Calculated properties

crystal  symmetry  case  theory  remark  result
CaO  Fm-3m  in shear on (001) along [110], other stresses relaxed  r²SCAN  -  energy increase ΔE relative to the unsheared crystal at 1.4% shear strain 0.7 meV per atom; energy increase ΔE relative to the unsheared crystal at 3.5% shear strain 4.2 meV per atom; energy increase ΔE relative to the unsheared crystal at 7% shear strain 16.6 meV per atom; energy increase ΔE relative to the unsheared crystal at 10.5% shear strain 36.8 meV per atom; energy increase ΔE relative to the unsheared crystal at 14% shear strain 64.2 meV per atom; energy increase ΔE relative to the unsheared crystal at 17.5% shear strain 97.8 meV per atom
RuO2  P42/mnm  rutile-type structure, in shear on (010) along [001], other stresses relaxed  r²SCAN  run without spin, though a magnetic state lies lower at the highest stress; past the first instability in r2SCAN  energy increase ΔE relative to the unsheared crystal at 26.2% shear strain 262.4 meV per atom; energy increase ΔE relative to the unsheared crystal at 27.1% shear strain 281.4 meV per atom
WS2  P63/mmc  2H polytype, in shear on (0001) along [1-100], other stresses relaxed  r²SCAN+rVV10  -  energy increase ΔE relative to the unsheared crystal at 5.7% shear strain 2.4 meV per atom; energy increase ΔE relative to the unsheared crystal at 6.1% shear strain 2.7 meV per atom; energy increase ΔE relative to the unsheared crystal at 7% shear strain 3.2 meV per atom
Ru2Al3  I4/mmm  Os2Al3-type structure, in shear on (010) along [100], other stresses relaxed  r²SCAN  -  energy increase ΔE relative to the unsheared crystal at 1.4% shear strain 1.1 meV per atom; energy increase ΔE relative to the unsheared crystal at 3.5% shear strain 7.1 meV per atom; energy increase ΔE relative to the unsheared crystal at 7% shear strain 28.2 meV per atom; energy increase ΔE relative to the unsheared crystal at 10.5% shear strain 62.5 meV per atom; energy increase ΔE relative to the unsheared crystal at 14% shear strain 108.5 meV per atom; energy increase ΔE relative to the unsheared crystal at 17.5% shear strain 164.6 meV per atom
CdSe  P63mc  wurtzite structure, in tension along [0001], other stresses relaxed  r²SCAN  -  stored elastic energy at 15% elongation 116.9 meV per atom; stored elastic energy at 16.5% elongation 138.0 meV per atom; stored elastic energy at 17.5% elongation 152.9 meV per atom; stored elastic energy at 18.1% elongation 161.7 meV per atom; stored elastic energy at 18.8% elongation 170.4 meV per atom; stored elastic energy at 20% elongation 186.6 meV per atom
tetragonal NbP  I4_1md, #109  NbAs-type phase, stretched in the [001] direction under uniaxial stress conditions  r²SCAN  -  stored elastic energy at 1% elongation 1.1 meV per atom; stored elastic energy at 2.5% elongation 6.6 meV per atom; stored elastic energy at 5% elongation 25.3 meV per atom; stored elastic energy at 7.5% elongation 54.5 meV per atom; stored elastic energy at 10% elongation 92.9 meV per atom; stored elastic energy at 12.5% elongation 139.5 meV per atom
tetragonal VAl3  I4/mmm, #139  D0₂₂, shear (001)/[010], all other stress components relaxed  r²SCAN  -  energy increase ΔE relative to the unsheared crystal at 1.4% shear strain 1.0 meV per atom; energy increase ΔE relative to the unsheared crystal at 3.5% shear strain 6.4 meV per atom; energy increase ΔE relative to the unsheared crystal at 7% shear strain 25.1 meV per atom; energy increase ΔE relative to the unsheared crystal at 10.5% shear strain 55.3 meV per atom; energy increase ΔE relative to the unsheared crystal at 14% shear strain 95.4 meV per atom; energy increase ΔE relative to the unsheared crystal at 17.5% shear strain 143.8 meV per atom
cubic CuPd  Pm-3m, #221  [111] tensile deformation with full transverse and shear relaxation  r²SCAN  past the first instability in r2SCAN  stored elastic energy at 25% elongation 252.6 meV per atom